Computed values

Q: What does CCSD(T)//ωB97X-D3(BJ) give for the gas-phase dissociative electron attachment e⁻ + InH(OH)2 → In(OH)2 + H⁻ (remark: not checked against measurements)?
A: The thermochemical threshold energy at 0 K is 2.21 eV.

Task: estimate the ωB97X-D3(BJ) result for gaseous MoH(CO)⁻ (quintet, anion of: carbonylhydridomolybdenum) (remark: a ground state's spin is unsure).
Answer: Hirshfeld charge on the Mo atom -0.14 e, Hirshfeld charge on the H atom -0.33 e, Hirshfeld charge on the carbonyl ligand -0.53 e, Hirshfeld spin population on the Mo atom 3.96, Hirshfeld spin population on the H atom 0.03 and Hirshfeld spin population on the carbonyl ligand 0.01

Task: estimate the ωB97M-V/SMD//B3LYP-D4 result for the third transition state in the aqueous cleavage of the Si-O bond of Si(OSiH3)(OH)2-OSiH3 (a cluster model of SiO2) by HF (4 further explicit waters, etchant at 1 mol/L, associative path; at this point: Si-O breaks).
Answer: Si-O Wiberg bond order (bond to the leaving group) 0.26, intrinsic atomic orbital charge on the central Si 1.94 e and intrinsic atomic orbital charge on the leaving O -0.86 e

Q: What does r2SCAN+rVV10 give for the band of the bend of AsH bonded to As and two Ga (the higher in wavenumber of 2 such; 4 modes per cell) on GaAs(100)-(2×2), ending in As dimers with one H each (cell area 1.3 nm²) (remark: not checked against measurements)?
A: The infrared intensity (per cell, field normal to the surface) is 0.2 km/mol.

Task: estimate the ωB97M-V//ωB97X-D3(BJ) result for gaseous NH2CH2CH2NH (remark: not checked against measurements).
Answer: adiabatic ionization energy (the cation is rearranged) 5.00 eV

Task: estimate the RPBE//rev-vdW-DF2 result for AlH2(CH3) on the Al-terminated (110) surface of Al3Ta (remark: the same calculation in rev-vdW-DF2 missed its lab check).
Answer: adsorption energy (negative if bound) -1.70 eV and formation energy (against Al(s), CH4(g) and H2(g)) -0.16 eV

Task: estimate the r2SCAN result for the hydrogen-gold pair (H(i)–Au(Si)) in c-silicon (charge -1, C1 but nearly Cs symmetry, local vibrational mode: the only one, mainly a stretch of Au-H).
Answer: isotope shift of the harmonic wavenumber (D in place of the defect's H) -559.7 cm-1 and harmonic H/D wavenumber ratio (D in place of the defect's H) 1.411

Q: What does DD-PBE0 on r2SCAN geometries give for lithium interstitial in amorphous Zr2Al2O7 (charge state 0, ground-state site in each structural model, averaged over models) (remark: not checked against measurements; a learned potential made the glass; charge or spin leaves the guest in some cells)?
A: The solution energy (against a free Li atom) is -2.18 eV.

Q: What does ωB97X-D3(BJ) give for gaseous AlCl(NH2) (name: amidochloroaluminium)?
A: The Al-Cl distance is 2.114 Å, the Al-N distance is 1.767 Å and the Cl-Al-N angle is 116 degrees.

Q: What does HSE06 on r2SCAN geometries give for an O atom (bonded to 4 In; 3.09 Å from the defect) at interstitial H (charge -1; as H on metal; nearest metals In at 1.9 Å, In at 2.0 Å, In at 2.8 Å, In at 2.8 Å and In at 3.3 Å) in amorphous In2O3 (remark: such values missed their lab check; a learned potential made the glass; usually not the lowest form at this charge)?
A: The quadrupole coupling C_Q of ¹⁷O is 1.25 MHz.

Q: What does r2SCAN give for an In atom (bonded to 6 O; to 5 O without the defect; 2.37 Å from the defect) at interstitial H (charge -1; as a hydroxyl; nearest metals In at 2.4 Å, In at 2.5 Å, In at 2.6 Å, Ga at 2.8 Å and In at 3.1 Å) in a-InGaO (In:Ga = 2:1) (remark: such values missed their lab check, which had only other elements; a learned potential made the glass; the structure isn't a minimum in HSE06; it may ionize in a larger cell; metals trap two of the electrons, and in HSE06 such forms are almost never as stable as charge +1)?
A: The quadrupole coupling C_Q of ¹¹⁵In is 184 MHz and the field-gradient asymmetry η is 0.29.

Q: What does r2SCAN give for an O atom (neighbours Ga at 1.82 Å (which has 4 O), Zn at 1.98 Å (4 O), Zn at 2.04 Å (4 O), Zn at 2.13 Å (5 O)) in In-Ga-Zn oxide (amorphous, 1:1:4 metal atomic ratio) (defect-free quenched configuration #3) (remark: not checked against measurements; a learned potential made the glass)?
A: The initial-state O 1s binding-energy shift (relative to its element's mean in the defect-free film) is 0.20 eV.